First-principles data

BiSbRuFeO6 [No. 146]; DFT (PBEsol); volumetric mass density: 8.060 g/cm^3; average distance from each atom to its closest neighbor: 2.059 Å; cell length a: 5.585 Å; unit-cell edge length c: 13.35 Å; avg. distance from Bi to its 6 NNs: 2.375 Å; avg. distance from Sb to its 6 NNs: 2.288 Å
AlSb [F-43m], (110) surface, 19.8 Å film; HSE06@PBE; calculated minimum direct energy gap: 1.873 eV [lab value: bulk AlSb (F-43m): smallest direct gap 2.21 eV (298 K)]
Hf4NbC5 [No. 139], (110) surface, 6.9 Å thin film; DFT (PBEsol); electron work function: 3.78 eV
In2GaAs3 [P1]; DFT (r2SCAN); calculated Eg: 0.00 eV
rutile-type CaBr2 [P42/mnm], neutral Ca vacancy, 24-atom cell, Br-rich; DFT (PBEsol); ΔEf: 1.92 eV
In3GaAl2N6 [P3m1], neutral Al-on-In antisite (site 2 of 3), 36-atom cell; DFT (PBEsol); average outward movement of the atoms coordinating the defect site: -0.209 Å; largest displacement magnitude among host-lattice atoms: 0.227 Å
Ge2PbC3 [No. 156], neutral Ge vacancy defect (site 2 of 2), vs. pure elements, 24 atoms/cell; DFT (r2SCAN); ΔEf: 3.87 eV
Li2PbGeS4 [No. 121], Ga replacing Ge, on 1 of 4 sublattice sites; PET-MAD-S 1.6 (machine-learned potential); substitution energy: -0.27 eV
Ti2CrWC4 [No. 166]; DFT (PBEsol); DOS within ~0.4 eV of EF: 0.490 states/eV per atom
InGa4As5 [R3m], Mg substituting for Ga (site 1 of 4), 1 in 16; DFT (LDA) (remark: doubtful: it includes the strain energy of another functional's geometry); substitution energy: 0.25 eV
ordered Hf0.6Zr0.4N [No. 12], neutral N vacancy defect (site 1 of 3), vs. pure elements, 30 atoms/cell; MACE-MPA-0 (machine-learned potential); ΔEf: 3.13 eV
LaAu2 [No. 74], neutral Au vacancy defect, supercell of 24 atoms, under lanthanum-rich conditions; SCAN (remark: doubtful: it includes the strain energy of another functional's geometry); ΔEf: 0.00 eV
TaNbC [No. 156], (11-20) surface, 6.3 Å thin film; PET-OMAD-S (machine-learned potential); surface energy: 3.38 J/m^2
Cr3CoS4Br4, two-dimensional (2D) nanosheet; HSE03; CBM depth below vacuum: 5.61 eV
zinc-blende BeSe [No. 216]; DFT (PBEsol); average volume per atom: 16.9 A^3/atom
Zr3O [No. 167]; DFT (PBE); DOS within ~0.4 eV of EF: 0.623 states/eV per atom